Calculated properties

PET-OMat-S (machine-learned potential) gives InAlPSb [Pmm2, no. 25] (-2% biaxial strain in the (001) plane) an energy relative to the unstrained cell of 5.423 meV/atom and a mean in-plane stress, positive in tension of -1.594 GPa. SevenNet-0 (machine-learned potential) predicts that CaTl2Si2 [P4mm] (-0.5% biaxial strain in the (110) plane) has an energy relative to the unstrained cell of 0.249 meV/atom and a mean in-plane stress, positive in tension of -0.263 GPa. DFT (LDA) gives BaSrTe2O6 [Pm, no. 6] (+1% biaxial strain in the (001) plane) an energy relative to the unstrained cell of 1.044 meV/atom and a mean in-plane stress, positive in tension of 1.192 GPa. DFT (PBEsol) predicts that cubic Y2O3 (-3% biaxial strain in the (001) plane, other dimensions held) has an energy relative to the unstrained cell of 29.86 meV/atom and a mean in-plane stress, positive in tension of -11.35 GPa. rVV10 gives SnGeTe2 [Pmn21] (-0.75% biaxial strain in the (010) plane) an energy relative to the unstrained cell of 0.865 meV/atom and a mean in-plane stress, positive in tension of -0.555 GPa. DFT (PBE) predicts that InAlO3 (indium aluminum oxide) [R3c, no. 161] (+1% biaxial strain in the (0001) plane) has an energy relative to the unstrained cell of 2.630 meV/atom and a mean in-plane stress, positive in tension of 4.245 GPa. DFT (PBEsol) gives BaPbHf2O6 [Pmm2] (+0.8% uniaxial strain along [001]) an energy relative to the unstrained cell of 0.598 meV/atom and a uniaxial stress, positive in tension of 1.854 GPa. SevenNet-l3i5 (machine-learned potential) predicts that YScFe4 [F-43m] (-0.5% biaxial strain in the (001) plane) has an energy relative to the unstrained cell of 0.318 meV/atom and a mean in-plane stress, positive in tension of -0.681 GPa.